{"formula": "ZrPbS", "sg": "P4/nmm, no. 129", "case": "at 1 GPa", "xc": "PBEsol", "remark": "doubtful", "density of states at the Fermi level [states/eV per atom]": 0.370}